Calculated properties

crystal	case	functional	remark	result
the aqueous cleavage of the Si-O bond of Si(OH)2F-OH by water	3 further explicit waters, in pure water, associative path	ωB97M-V/C-PCM//B3LYP-D4	this method missed its lab check	overall free-energy barrier ΔG‡ (25 °C, largest climb from the reactants or any earlier minimum) 66.2 kJ/mol; log10 of the per-bond transition state theory rate in s⁻¹ at 25 °C in pure H2O 1.2
reaction Sn(CH3)(OH)2-OSn(OH)2CH3 + H3PO4 (aqueous Sn–O cleavage, tin-oxo resist cluster model)	microsolvated by 3 extra waters, 1 mol/L etchant, metal binds the entering ligand first	r2SCAN-D4/SMD//B3LYP-D4	this method missed its lab check; a deeper minimum may come first, from which it would be higher; rough, as its top isn't a saddle; the metal has fewer neighbors than in many solids, so may react far more easily than its film; the metal may hold too few waters; ωB97M-V's barriers on metals are below measured ones; forms with a further bridge, which can be much lower, were left out	overall free-energy barrier ΔG‡ (25 °C, largest climb from the reactants or any earlier minimum) 30.9 kJ/mol; lg(k/s⁻¹) per bond from Eyring theory at 25 °C and c(etchant) = 1 mol/L 7.4
the aqueous cleavage of the Si-Si bond of SiH2(SiH3)-SiH3 (a cluster model of silicon) by water	2 further explicit waters, in pure water, direct path with no adduct	DLPNO-CCSD(T)/CBS//B3LYP-D4 plus ωB97M-V/SMD solvation	this method missed its lab check	overall free-energy barrier ΔG‡ (25 °C, largest climb from the reactants or any earlier minimum) 168.1 kJ/mol; log10 of the per-bond transition state theory rate in s⁻¹ at 25 °C in pure H2O -16.7
aqueous Cd(OH)(H2O)2-SH + HCl reaction (Cd–S cleavage, CdS cluster model)	pathway with the new ligand coordinating to the metal first, 3 additional explicit waters, preformed etchant complex at 1 mol/L	r2SCAN-D4/SMD//B3LYP-D4	this method missed its lab check; the metal has fewer neighbors than in many solids, so may react far more easily than its film; the metal may hold too few waters; ωB97M-V's barriers on metals are below measured ones	overall free-energy barrier ΔG‡ (25 °C, largest climb from the reactants or any earlier minimum) 58.3 kJ/mol; common logarithm of the transition-state theory (TST) rate per bond per second with 1 molar pre-associated etchant at 25 °C 2.6
aqueous-phase oxidation of Ge(SiH3)(OH)2-SiH3 (a model cluster for SiGe) with H2O2 at the Ge-Si bond	no further explicit waters, etchant at 1 mol/L, an alternative to the lowest path found, multistep oxidation	PBE0-D3(BJ)/SMD//B3LYP-D4	this method missed its lab check; ωB97M-V's barriers for Ge and SiGe are far above those from measured etch rates	overall free-energy barrier ΔG‡ (25 °C, largest climb from the reactants or any earlier minimum) 119.7 kJ/mol
oxidative attack of aqueous H2O2, together with HF, on the Ge–Si bond of the SiGe model cluster GeH(SiH3)2-SiH3	3 additional explicit water molecules, 1 M preassociated etchant, stepwise oxidation	ωB97M-V/SMD//B3LYP-D4	this method missed its lab check; ωB97M-V's barriers for Ge and SiGe are far above those from measured etch rates	overall free-energy barrier ΔG‡ (25 °C, largest climb from the reactants or any earlier minimum) 126.3 kJ/mol; common logarithm of the transition-state theory (TST) rate per bond per second with 1 molar pre-associated etchant at 25 °C -9.3
HF2⁻-mediated Si–O bond scission in the SiO2 model cluster SiF3-OSiH3 in water	6 extra explicit H2O, [etchant] = 1 M, associative alternative to the lowest pathway found	ωB97M-V/C-PCM//B3LYP-D4	this method missed its lab check; rough, as a constrained structure stands in for a saddle	overall free-energy barrier ΔG‡ (25 °C, largest climb from the reactants or any earlier minimum) 40.7 kJ/mol
OH⁻-mediated Si–O bond scission in the SiO2 model cluster SiF3-OSiH3 in water	2 extra explicit H2O, [etchant] = 1 M, associative alternative to the lowest pathway found	ωB97M-V/SMD//B3LYP-D4	this method missed its lab check; rough, as a constrained structure stands in for a saddle	overall free-energy barrier ΔG‡ (25 °C, largest climb from the reactants or any earlier minimum) 80.2 kJ/mol
H3PO4-mediated Si–N bond hydrolysis in SiF3–N(CH3)SiH3 (SiCN cluster model) in water	3 additional explicit H₂O, etchant at 1 mol L⁻¹, associative reaction path	r2SCAN-D4/SMD//B3LYP-D4	this method missed its lab check; ωB97M-V's Si-N barriers are far below those from measured etch rates	overall free-energy barrier ΔG‡ (25 °C, largest climb from the reactants or any earlier minimum) 47.1 kJ/mol; lg(k/s⁻¹) per bond from Eyring theory at 25 °C and c(etchant) = 1 mol/L 4.5
rupture of the Si–N linkage of Si(NH2)2(OH)–NH2 (a molecular model of silicon nitride) by HF and H3O⁺ acting together in water	3 extra explicit H2O, [preassociated etchant] = 1 M, associative alternative to the lowest-energy path found	PBE0-D3(BJ)/SMD//B3LYP-D4	this method missed its lab check; ωB97M-V's Si-N barriers are far below those from measured etch rates	overall free-energy barrier ΔG‡ (25 °C, largest climb from the reactants or any earlier minimum) 43.7 kJ/mol
aqueous-phase oxidation of SiH2(GeH3)-GeH3 (a model cluster for SiGe) with H2O2 at the Si-Ge bond	1 further explicit water, etchant at 1 mol/L, an alternative to the lowest path found, multistep oxidation	PBE0-D3(BJ)/SMD//B3LYP-D4	this method missed its lab check; ωB97M-V's barriers for Ge and SiGe are far above those from measured etch rates	overall free-energy barrier ΔG‡ (25 °C, largest climb from the reactants or any earlier minimum) 146.5 kJ/mol
Al(OH)2(H2O)–NH2 + H3O⁺(aq) (Al–N acid hydrolysis, AlN cluster model)	3 extra explicit H2O, [etchant] = 1 M, hydrolysis pathway	r2SCAN-D4/SMD//B3LYP-D4	this method missed its lab check; the metal has fewer neighbors than in many solids, so may react far more easily than its film; the metal may hold too few waters; ωB97M-V's barriers on metals are below measured ones	overall free-energy barrier ΔG‡ (25 °C, largest climb from the reactants or any earlier minimum) 38.9 kJ/mol; lg(k/s⁻¹) per bond from Eyring theory at 25 °C and c(etchant) = 1 mol/L 6.0
rupture of the Si–N linkage upon HF2⁻ attack on Si(NH2)3–NH2 (a molecular model of silicon nitride) in aqueous media	2 additional explicit H₂O, etchant at 1 mol L⁻¹, associative reaction path	DLPNO-CCSD(T)/CBS//B3LYP-D4 plus ωB97M-V/SMD solvation	this method missed its lab check; ωB97M-V's Si-N barriers are far below those from measured etch rates	overall free-energy barrier ΔG‡ (25 °C, largest climb from the reactants or any earlier minimum) 48.3 kJ/mol; lg(k/s⁻¹) per bond from Eyring theory at 25 °C and c(etchant) = 1 mol/L 4.3
H3PO4-promoted hydrolytic Ge-H bond rupture in the GeH2(GeH3)-H germanium cluster in water	3 extra explicit H2O, [etchant] = 1 M, direct route, no adduct	r2SCAN-D4/SMD//B3LYP-D4	this method missed its lab check; ωB97M-V's barriers for Ge and SiGe are far above those from measured etch rates	overall free-energy barrier ΔG‡ (25 °C, largest climb from the reactants or any earlier minimum) 139.6 kJ/mol; lg(k/s⁻¹) per bond from Eyring theory at 25 °C and c(etchant) = 1 mol/L -11.7
aqueous-phase scission of the tin–oxygen bond in Sn(OH)2F-OSn(OH)3 (a molecular model for SnO2) by H2O2 (whose oxygen–oxygen bond stays intact)	microsolvated by 3 extra waters, 1 mol/L etchant, metal binds the entering ligand first	ωB97M-V/SMD//B3LYP-D4	this method missed its lab check; the metal has fewer neighbors than in many solids, so may react far more easily than its film; the metal may hold too few waters; ωB97M-V's barriers on metals are below measured ones; forms with a further bridge, which can be much lower, were left out	overall free-energy barrier ΔG‡ (25 °C, largest climb from the reactants or any earlier minimum) 50.4 kJ/mol; lg(k/s⁻¹) per bond from Eyring theory at 25 °C and c(etchant) = 1 mol/L 4.0
HO2⁻ cleavage of the Si–N bond in Si(NHSiH3)2(NH2)–NH2 (Si3N4 cluster model) in aqueous solution, without O–O bond scission	3 additional explicit H₂O, etchant at 1 mol L⁻¹, associative reaction path	ωB97M-V/C-PCM//B3LYP-D4	this method missed its lab check; ωB97M-V's Si-N barriers are far below those from measured etch rates	overall free-energy barrier ΔG‡ (25 °C, largest climb from the reactants or any earlier minimum) 42.3 kJ/mol; lg(k/s⁻¹) per bond from Eyring theory at 25 °C and c(etchant) = 1 mol/L 5.4
oxidative attack of aqueous H2O2, together with HF, on the Ge–Si bond of the SiGe model cluster Ge(OH)3-SiH3	3 additional explicit water molecules, 1 M preassociated etchant, stepwise oxidation	ωB97M-V/C-PCM//B3LYP-D4	this method missed its lab check; ωB97M-V's barriers for Ge and SiGe are far above those from measured etch rates	overall free-energy barrier ΔG‡ (25 °C, largest climb from the reactants or any earlier minimum) 89.0 kJ/mol; common logarithm of the transition-state theory (TST) rate per bond per second with 1 molar pre-associated etchant at 25 °C -2.8
hydrolysis of the Si–O bond of Si(OH)3-OH in aqueous solution	associative pathway in pure water, 4 extra explicit H2O	ωB97M-V/C-PCM//B3LYP-D4	this method missed its lab check	overall free-energy barrier ΔG‡ (25 °C, largest climb from the reactants or any earlier minimum) 96.7 kJ/mol; log10 of the per-bond transition state theory rate in s⁻¹ at 25 °C in pure H2O -4.2
aqueous cleavage of the P-O bond of PO(OH)2-OPO(OH)2 (a cluster model of phosphosilicate glass) by F⁻	3 additional explicit H₂O, etchant at 1 mol L⁻¹, associative reaction path	LC-ωPBE-D3(BJ)/SMD//B3LYP-D4	this method missed its lab check	overall free-energy barrier ΔG‡ (25 °C, largest climb from the reactants or any earlier minimum) 93.1 kJ/mol; lg(k/s⁻¹) per bond from Eyring theory at 25 °C and c(etchant) = 1 mol/L -3.5
Zr(OH)3-OZr(OH)3 + HF2⁻ + NH4⁺ reaction (aqueous, Zr-O cleavage, ZrO2 cluster model)	pathway via initial coordination of the entering group to the metal, an alternative to the lowest one located, 3 additional explicit waters, preassembled etchant at 1 mol/L	r2SCAN-D4/SMD//B3LYP-D4	this method missed its lab check; the metal has fewer neighbors than in many solids, so may react far more easily than its film; the metal may hold too few waters; ωB97M-V's barriers on metals are below measured ones; forms with a further bridge, which can be much lower, were left out	overall free-energy barrier ΔG‡ (25 °C, largest climb from the reactants or any earlier minimum) 43.6 kJ/mol
aqueous-phase Hf–O bond scission by HF + H3O⁺ in the HfO2 model cluster HfF3-OHf(OH)3	pathway via initial coordination of the entering group to the metal, an alternative to the lowest one located, 3 additional explicit waters, preassembled etchant at 1 mol/L	r2SCAN-D4/SMD//B3LYP-D4	this method missed its lab check; a structure keeps a stray imaginary mode; the metal has fewer neighbors than in many solids, so may react far more easily than its film; the metal may hold too few waters; ωB97M-V's barriers on metals are below measured ones; forms with a further bridge, which can be much lower, were left out	overall free-energy barrier ΔG‡ (25 °C, largest climb from the reactants or any earlier minimum) 49.4 kJ/mol
oxidative attack of aqueous H2O2, together with HCl, on the Si–Ge bond of the SiGe model cluster SiH3-GeH3	3 additional explicit water molecules, 1 M preassociated etchant, single-step oxidation	LC-ωPBE-D3(BJ)/SMD//B3LYP-D4	this method missed its lab check; ωB97M-V's barriers for Ge and SiGe are far above those from measured etch rates	overall free-energy barrier ΔG‡ (25 °C, largest climb from the reactants or any earlier minimum) 147.6 kJ/mol; common logarithm of the transition-state theory (TST) rate per bond per second with 1 molar pre-associated etchant at 25 °C -13.1
Si–N scission reaction between F⁻ and a water-solvated silicon nitride cluster (SiF3-N(SiH3)2)	1 extra explicit H2O, 1 M etchant, associative mechanism	DLPNO-CCSD(T)/CBS//B3LYP-D4 plus ωB97M-V/SMD solvation	this method missed its lab check; with so few waters the barrier may be far off; ωB97M-V's Si-N barriers are far below those from measured etch rates	overall free-energy barrier ΔG‡ (25 °C, largest climb from the reactants or any earlier minimum) 81.5 kJ/mol; lg(k/s⁻¹) per bond from Eyring theory at 25 °C and c(etchant) = 1 mol/L -1.5
Ge–O scission of Ge(OH)F2–OSiH3 (cluster model of SiGe oxide) by H2O2 in aqueous solution, O–O bond conserved	3 additional explicit H₂O, etchant at 1 mol L⁻¹, associative reaction path	ωB97M-V/C-PCM//B3LYP-D4	this method missed its lab check; another of the molecules may react from a side branch more easily	effective activation Gibbs energy at 25 °C (maximum rise above the lowest preceding minimum, reactants and off-path minima included) 31.5 kJ/mol; lg(k/s⁻¹) per bond from Eyring theory at 25 °C and c(etchant) = 1 mol/L 7.3
aqueous GeH2(SiH3)-SiH3 + HF reaction (Ge–Si cleavage, SiGe cluster model)	6 extra explicit H2O, [etchant] = 1 M, direct route, no adduct	PBE0-D3(BJ)/SMD//B3LYP-D4	this method missed its lab check; ωB97M-V's barriers for Ge and SiGe are far above those from measured etch rates	overall free-energy barrier ΔG‡ (25 °C, largest climb from the reactants or any earlier minimum) 170.9 kJ/mol; lg(k/s⁻¹) per bond from Eyring theory at 25 °C and c(etchant) = 1 mol/L -17.1
the aqueous cleavage of the Si-N bond of Si(NH2)3-N(SiH3)2 (a cluster model of silicon nitride) by OH⁻ with N(CH3)4⁺	3 further explicit waters, etchant at 1 mol/L, its parts already together, associative path	LC-ωPBE-D3(BJ)/SMD//B3LYP-D4	this method missed its lab check; ωB97M-V's Si-N barriers are far below those from measured etch rates	overall free-energy barrier ΔG‡ (25 °C, largest climb from the reactants or any earlier minimum) 57.0 kJ/mol; common logarithm of the transition-state theory (TST) rate per bond per second with 1 molar pre-associated etchant at 25 °C 2.8
ethylenediamine-assisted hydrolysis of the Si–C bond in the low-k organosilicate cluster model Si(OSiH3)2(OH)–CH3 in aqueous solution	3 additional explicit H₂O, etchant at 1 mol L⁻¹, associative reaction path	LC-ωPBE-D3(BJ)/SMD//B3LYP-D4	this method missed its lab check	overall free-energy barrier ΔG‡ (25 °C, largest climb from the reactants or any earlier minimum) 160.1 kJ/mol; lg(k/s⁻¹) per bond from Eyring theory at 25 °C and c(etchant) = 1 mol/L -15.3
neutral aqueous hydrolysis of Si(OSiH3)(OH)2–OH (a cluster mimicking SiO2) at the Si–O bond	associative pathway in pure water, 3 extra explicit H2O	ωB97M-V/C-PCM//B3LYP-D4	this method missed its lab check	overall free-energy barrier ΔG‡ (25 °C, largest climb from the reactants or any earlier minimum) 92.1 kJ/mol; log10 of the per-bond transition state theory rate in s⁻¹ at 25 °C in pure H2O -3.3
SiF3-SiF3/HF2⁻ etch reaction (silicon cluster model, Si-Si bond breaking, aqueous)	3 additional explicit H₂O, etchant at 1 mol L⁻¹, associative reaction path	ωB97M-V/C-PCM//B3LYP-D4	this method missed its lab check	overall free-energy barrier ΔG‡ (25 °C, largest climb from the reactants or any earlier minimum) 32.9 kJ/mol; lg(k/s⁻¹) per bond from Eyring theory at 25 °C and c(etchant) = 1 mol/L 7.0
In(OH)2(H2O)–PH2 + H3O⁺(aq) (In–P acid hydrolysis, InP cluster model)	3 extra explicit H2O, [etchant] = 1 M, hydrolysis pathway	ωB97M-V/SMD//B3LYP-D4	this method missed its lab check; the metal has fewer neighbors than in many solids, so may react far more easily than its film; the metal may hold too few waters; ωB97M-V's barriers on metals are below measured ones	overall free-energy barrier ΔG‡ (25 °C, largest climb from the reactants or any earlier minimum) 90.9 kJ/mol; lg(k/s⁻¹) per bond from Eyring theory at 25 °C and c(etchant) = 1 mol/L -3.1
the aqueous cleavage of the Si-Si bond of SiF-Si at a corner of a ten-atom cage cut from silicon and capped with H, as on a (111) face (a cluster model of silicon) by HF2⁻ with NH4⁺	3 further explicit waters, etchant at 1 mol/L, its parts already together, associative path	PBE0-D3(BJ)/SMD//B3LYP-D4	this method missed its lab check	overall free-energy barrier ΔG‡ (25 °C, largest climb from the reactants or any earlier minimum) 93.5 kJ/mol; common logarithm of the transition-state theory (TST) rate per bond per second with 1 molar pre-associated etchant at 25 °C -3.6
cleavage of the Ge–Si bond by aqueous F⁻ in the GeH2(SiH3)-SiH3 cluster model of SiGe	6 additional explicit water molecules, 1 M etchant, direct pathway without an adduct, not the lowest path found	ωB97M-V/SMD//B3LYP-D4	this method missed its lab check; rough, as a constrained structure stands in for a saddle; ωB97M-V's barriers for Ge and SiGe are far above those from measured etch rates	overall free-energy barrier ΔG‡ (25 °C, largest climb from the reactants or any earlier minimum) 174.7 kJ/mol